DFT results

Calculations on arsenic substituting for nitrogen (As_N) in NiCN2 (Cmcm, #63) (1 in 16) with HSE06 (remark: doubtful: it includes the strain energy of another functional's geometry) yield a substitutional energy of 3.83 eV. Calculations on chromium substituting for mercury (Cr_Hg) in cinnabar (HgS) (1 in 12) with HSE06 (remark: doubtful: it includes the strain energy of another functional's geometry) yield a substitutional energy of -0.86 eV. With r²SCAN+SOC, we obtain for iridium substituting for platinum (Ir_Pt) in intermetallic Hf6PtSn (Pm-3, #200) (1 in 4) (remark: doubtful: it includes the strain energy of another functional's geometry) a substitutional energy of 0.48 eV. With PBEsol, we obtain for bismuth substituting for tin (Bi_Sn) (site 2 of 2) in Sr9Sn3O2 (strontium tin oxide) (P-3m1, #164) (1 in 6) a substitutional energy of -0.14 eV. Calculations on Cd substituting for Mg (site 2 of 3) in SrMg9Y2 (C2/m) (1 in 27) with optB88-vdW (remark: doubtful: it includes the strain energy of another functional's geometry) yield a substitutional energy of -0.32 eV. Calculations on cadmium substituting for vanadium (Cd_V) in V2Cl3Br3 (P-62m, #189) (1 in 6) with r²SCAN+D3(BJ) yield a substitutional energy of 2.03 eV. With r²SCAN+rVV10, we obtain for manganese substituting for vanadium (Mn_V) (next to 1 Al, 7 Cr and 6 V) in intermetallic V6Cr5Al (C2/m, #12) (1 in 12) a substitutional energy of 0.29 eV. Calculations on Co substituting for Ir (4-fold site) in Mg2Ir5GaB2 (P4/mbm) (1 in 20) with r2SCAN yield a substitutional energy of 0.60 eV. With r²SCAN+rVV10, we obtain for tin substituting for bismuth (Sn_Bi) in RbGaBiH (rubidium gallium bismuth hydride) (P3m1, #156) (1 in 9) (remark: doubtful) a substitutional energy of 0.85 eV. With r²SCAN+rVV10, we obtain for carbon substituting for silicon (C_Si) in HP-clinoenstatite MgSiO3 (1 in 8) (remark: doubtful: it includes the strain energy of another functional's geometry) a substitutional energy of 6.40 eV. Calculations on nitrogen substituting for sulfur (N_S) in lautite (CuAsS) (1 in 8) with r²SCAN+D3(BJ)-ATM yield a substitutional energy of 1.99 eV. Calculations on silver substituting for gold (Ag_Au) in intermetallic CoAuSn6 (R-3, #148) (1 in 4) with SOGGA11 (remark: doubtful: it includes the strain energy of another functional's geometry) yield a substitutional energy of 0.54 eV. Calculations on P substituting for N in InN (F-43m) (1 in 16) with PBEsol yield a substitutional energy of 0.48 eV. With AM05, we obtain for platinum substituting for nickel (Pt_Ni) in CuAl2-type NiTa2 (1 in 8) (remark: doubtful: it includes the strain energy of another functional's geometry) a substitutional energy of -0.59 eV. Calculations on gold substituting for nickel (Au_Ni) in Heusler Ni2LiGe (Fm-3m, #225) (1 in 16) with r2SCAN yield a substitutional energy of 0.73 eV. Calculations on selenium substituting for fluorine (Se_F) in RbH2OF (Pnma, #62) (1 in 8) with AM05 (remark: doubtful: it includes the strain energy of another functional's geometry) yield a substitutional energy of 5.31 eV. Calculations on lead substituting for scandium (Pb_Sc) (3-fold site) in Sc2Ge3S3Te3 (R3m, #160) (1 in 6) with LDA (remark: doubtful: it includes the strain energy of another functional's geometry) yield a substitutional energy of 2.90 eV. With PBEsol, we obtain for Ba substituting for K in KNaCd2Sb2 (P-3m1) (1 in 4) a substitutional energy of -1.06 eV. Calculations on bismuth substituting for antimony (Bi_Sb) in double perovskite YBa2SbO6 (Fm-3m, #225) (1 in 4) with r2SCAN yield a substitutional energy of 2.95 eV. With r2SCAN, we obtain for Co substituting for Ge in orthorhombic MgGeN2 (Pna21) (1 in 8) a substitutional energy of 3.06 eV. Calculations on antimony substituting for selenium (Sb_Se) (site 1 of 3) in ZnHg5S3Se3 (P3m1, #156) (1 in 9) with HSE06 yield a substitutional energy of 1.52 eV. With PBEsol, we obtain for Mg substituting for Ag (4-fold site) in Ag6GeSO8 (I41/amd) (1 in 12) a substitutional energy of -3.96 eV. With r²SCAN+D3(BJ), we obtain for niobium substituting for tantalum (Nb_Ta) in TaPt2Se6 (tantalum platinum selenide) (P-3m1, #164) (1 in 4) a substitutional energy of -0.19 eV. With PBEsol, we obtain for iridium substituting for germanium (Ir_Ge) in GeS2 (I-42d, #122) (1 in 10) a substitutional energy of 2.25 eV. With HSE06, we obtain for boron substituting for germanium (B_Ge) in orthorhombic ZnGeN2 (Pna2_1, #33) (1 in 8) (remark: doubtful: it includes the strain energy of another functional's geometry) a substitutional energy of 1.89 eV. Calculations on bismuth substituting for arsenic (Bi_As) (site 1 of 2) in La5As4S (Fmmm, #69) (1 in 12) with rev-vdW-DF2 (remark: doubtful: it includes the strain energy of another functional's geometry) yield a substitutional energy of 1.66 eV. With r2SCAN, we obtain for magnesium substituting for germanium (Mg_Ge) in hexagonal Mn3Ge (1 in 6) a substitutional energy of 1.58 eV. With PET-MAD-S 1.6 (machine-learned potential), we obtain for silicon substituting for aluminum (Si_Al) in intermetallic V7Al (R-3m, #166) (1 in 4) a substitutional energy of -0.69 eV. Calculations on tellurium substituting for iodine (Te_I) in AuSr4N2I (R-3m, #166) (1 in 4) with PBEsol yield a substitutional energy of 1.72 eV. With r2SCAN, we obtain for nickel substituting for rhodium (Ni_Rh) in intermetallic Nb2RhCo2 (P4/mbm, #127) (1 in 6) a substitutional energy of 0.83 eV. With PBEsol, we obtain for lead substituting for antimony (Pb_Sb) in SbTeSe (C2/m, #12) (1 in 12) a substitutional energy of 0.09 eV. Calculations on potassium substituting for cesium (K_Cs) (next to 2 Cs and 8 I) in Cs3LaI6 (cesium lanthanum iodide) (P4_2/m, #84) (1 in 12) with PBEsol yield a substitutional energy of 0.32 eV.